Calculated properties

[HSE06 on r²SCAN geometries] a-InGaZnO₄ (cooling rate 270 K/ps), O atom (bonded to 3 In and 1 Zn; 3.63 Å from the defect) at an O vacancy holding two H (charge +2; as one H on metal and a hydroxyl; the missing O was bonded to 1 In, 1 Ga and 2 Zn; nearest metals Ga at 1.8 Å, Zn at 2.1 Å, In at 2.3 Å, Zn at 2.5 Å and Zn at 3.3 Å) (remark: such values missed their lab check; a learned potential made the glass): ¹⁷O quadrupole coupling constant (C_Q) = 2.04 MHz
[rev-vdW-DF2] elementary step CNC(CH₃)NC* + O* → CNC(CH₂)NC* + OH* on Ru(0001): C-H separation at the saddle point for the dissociating bond = 1.51 Å, dTS(H-O), forming bond = 1.17 Å, abs(ν_imag) at the TS, rigid slab = 1219 cm⁻¹, transition-state net Bader charge of the adsorbate = -1.77 e, zero-point energy correction to the forward activation energy = -0.14 eV
[r²SCAN+rVV10] α-cristobalite SiO₂(101) with 4.9 single Si-OH groups per nm², reaction O-Hf(C5H5)(NMe2)2* + H2O → O-Hf(NMe2)2(OH)* + CpH (co-reactant's ligand exchange; following O-H* + HfCp(NMe2)3 → O-Hf(C5H5)(NMe2)2* + HNMe2; the grafted Hf is bonded to one O of the surface), lateral cell area of 1.63 nm²: d(H–C) at the TS (bond formed) = 1.34 Å, d(Hf–O) at the TS (bond formed) = 2.06 Å, transition-state interatomic distance of the O–H bond broken in the reaction = 1.29 Å, TS bond length r(Hf–C), shortest of 5 bonds broken in the reaction = 3.03 Å, TS bond length r(Hf–C), longest of 5 bonds broken in the reaction = 4.09 Å, lower bound on the magnitude of the imaginary frequency at the transition state = 917 cm⁻¹
[optB88-vdW//rev-vdW-DF2] CHCHCHCHCCCHCH* → CHCHCCCHCH* + C₂H₂* reaction on silicon-terminated IrSi(011) (axes b < a < c) (remark: the same calculation in rev-vdW-DF2 missed its lab check): activation barrier relative to the adsorbed reactant = 1.30 eV
[RPBE] 3-atom Al nucleus on a Cu(100) substrate, no reaction with the surface (remark: the same calculation in r2SCAN+rVV10 missed its lab check): energy of the heaped or upright form less the flat-lying form = 1.16 eV
[transition-state theory on optB88-vdW//r²SCAN+rVV10] clean (110) surface of molybdenum, bis(diethylamino)silane adsorbed, slab cell with a surface area of 1.12 nm² (remark: not checked against measurements; crowded by its periodic images): Arrhenius E_des for intact molecular desorption at 250 °C = 3.18 eV, base-10 logarithm of the rate constant for desorption of the intact molecule in s⁻¹ at 150 °C = -17.4, base-10 logarithm of the rate constant for desorption of the intact molecule in s⁻¹ at 250 °C = -10.1, base-10 logarithm of the rate constant for desorption of the intact molecule in s⁻¹ at 350 °C = -5.2, base-10 logarithm of the rate constant for desorption of the intact molecule in s⁻¹ at 450 °C = -1.7
[HSE06 hybrid DFT] monoclinic (P21/c) HfO2 with Sc on 6.25% of the cation sites and F on 3.12% of the anion sites, stress-free, one quasi-random Hf30Sc2O62F2 cell (remark: not checked against measurements): direction-averaged optical permittivity = 4.20
[binary-encounter-Bethe (BEB) theory on Hartree-Fock orbitals with an ωB97M-V threshold] gaseous BF(NH3), name: amminefluoroboron (remark: not checked against measurements): Maxwellian electron-impact ionization rate coefficient at Te = 2 eV = 1.8e-16 m³/s, Maxwellian electron-impact ionization rate coefficient at Te = 3 eV = 1.3e-15 m³/s, Maxwellian electron-impact ionization rate coefficient at Te = 5 eV = 7.8e-15 m³/s, Maxwellian electron-impact ionization rate coefficient at Te = 10 eV = 3.9e-14 m³/s
[rev-vdW-DF2//r²SCAN+rVV10] β-Si₃N₄(0001) passivated by 6.0 NH₂ and 6.0 NH per nm², etch step (*N)2(*NH)SiF + HCOOH(g) → (*N)2SiF(OCHO)···*NH2 (HCOOH adding across the Si-N back bond (to *NH)), A = 1.50 nm² per surface cell (remark: not checked against measurements): pre-reaction adsorption energy, negative for a bound state = -0.62 eV, ΔE from the separated reactants to the product = 0.47 eV, ΔE_rxn (separated reactants → product, most favourable site found) = 0.42 eV
[B2GP-PLYP-D3(BJ)//ωB97X-D3(BJ)] gas-phase dissociative electron attachment e⁻ + VCp2 → VCp + Cp⁻ (remark: not checked against measurements): reaction threshold energy from thermochemistry at 0 K = 3.30 eV
[DFT (PBEsol)] wurtzite AlN with Y on 16.7% of the cation sites, with the dopants filling adjacent basal planes in turn, stress-free, Al40Y8N48 cell, single domain (remark: the same calculation in r2SCAN+rVV10 missed its lab check): piezoelectric coefficient d33 = 7.4 pm/V, piezoelectric coefficient d31 = -3.1 pm/V, piezoelectric coefficient d15 = -11.6 pm/V, film piezoelectric modulus d33,f under substrate clamping, along c = 4.95 pm/V
[r2SCAN meta-GGA] B1 magnesia, B incorporated on the Mg sublattice adjacent to an interstitial H atom, charge +2, atom: Mg with 6 O at 1.99 to 2.18 Å and 1 B at 2.42 Å, 2.4 Å from the defect: ground-state partial charge on magnesium from Bader analysis = 1.66 e, change in Mg Bader charge relative to the perfect crystal = -0.01 e